Computed values

Q: What does r²SCAN give for Ag3Sn (Cmcm)?
A: The Fermi-level DOS including spin-orbit effects is 0.25 per eV per atom.

Task: estimate the r²SCAN result for Rh2PtZn4 (I4/mmm).
Answer: Fermi-level DOS including spin-orbit effects 0.17 per eV per atom and cohesive energy per atom with spin-orbit coupling (SOC) 3.56 eV atom⁻¹

Q: What does r²SCAN give for LaPt2As2 (I4/mmm)?
A: The Fermi-level DOS including spin-orbit effects is 0.45 per eV per atom.

Task: estimate the r²SCAN result for ScAu2Ge (Cmcm).
Answer: Fermi-level DOS including spin-orbit effects 0.36 per eV per atom

Q: What does r²SCAN give for MgIrIn (Pmmm)?
A: The Fermi-level DOS including spin-orbit effects is 0.32 per eV per atom.

Q: What does r²SCAN give for Nb2OsB2 (P4/mnc)?
A: The Fermi-level DOS including spin-orbit effects is 0.45 per eV per atom and the cohesive energy per atom with spin-orbit coupling (SOC) is 7.25 eV atom⁻¹.

Q: What does r²SCAN give for Hf2CuC (Cmcm)?
A: The Fermi-level DOS including spin-orbit effects is 0.47 per eV per atom and the cohesive energy per atom with spin-orbit coupling (SOC) is 6.50 eV atom⁻¹.

Task: estimate the r²SCAN result for Ag4Au3Zn (C2/m).
Answer: Fermi-level DOS including spin-orbit effects 0.26 per eV per atom

Task: estimate the r²SCAN result for Sr3Th2UN6 (C2/m).
Answer: Fermi-level DOS including spin-orbit effects 0.30 per eV per atom

Q: What does r²SCAN give for Sr2Zn3Sn5 (Ibam)?
A: The Fermi-level DOS including spin-orbit effects is 0.27 per eV per atom.

Task: estimate the r²SCAN result for Hf3Rh4Ge2Si2 (Immm).
Answer: Fermi-level DOS including spin-orbit effects 0.43 per eV per atom

Task: estimate the r²SCAN result for Mg4NiAu2 (R-3m).
Answer: Fermi-level DOS including spin-orbit effects 0.35 per eV per atom

Q: What does r²SCAN give for Ca2PdSn8 (P4/mmm)?
A: The Fermi-level DOS including spin-orbit effects is 0.39 per eV per atom.

Task: estimate the r²SCAN+rVV10 result for AgHgBr6 (P-1).
Answer: Fermi-level DOS including spin-orbit effects 0.31 per eV per atom

Q: What does r²SCAN give for NiIr2 (I4/mmm)?
A: The Fermi-level DOS including spin-orbit effects is 0.97 per eV per atom and the cohesive energy per atom with spin-orbit coupling (SOC) is 5.75 eV atom⁻¹.

Task: estimate the r²SCAN result for Ba8PdAu2N (Cmmm).
Answer: Fermi-level DOS including spin-orbit effects 0.74 per eV per atom

Task: estimate the r²SCAN result for HgIn (R-3m).
Answer: Fermi-level DOS including spin-orbit effects 0.43 per eV per atom

Task: estimate the r²SCAN result for ScZrAu2Ga2 (P-6m2).
Answer: Fermi-level DOS including spin-orbit effects 0.60 per eV per atom

Q: What does r²SCAN give for CaPt2O6 (P-31m)?
A: The Fermi-level DOS including spin-orbit effects is 0.79 per eV per atom and the cohesive energy per atom with spin-orbit coupling (SOC) is 4.44 eV atom⁻¹.

Task: estimate the r²SCAN result for Hf2NiAl8 (P4/mmm).
Answer: Fermi-level DOS including spin-orbit effects 0.37 per eV per atom and cohesive energy per atom with spin-orbit coupling (SOC) 4.56 eV atom⁻¹

Q: What does r²SCAN give for NaNp2S3 (Immm)?
A: The Fermi-level DOS including spin-orbit effects is 0.71 per eV per atom.

Task: estimate the r²SCAN result for TiRuSn (Pnma).
Answer: Fermi-level DOS including spin-orbit effects 0.43 per eV per atom

Task: estimate the r²SCAN+rVV10 result for Y3ScSb4 (Cmmm).
Answer: Fermi-level DOS including spin-orbit effects 0.13 per eV per atom

Q: What does r²SCAN give for MgPd4Pt4 (I4/mmm)?
A: The Fermi-level DOS including spin-orbit effects is 1.00 per eV per atom.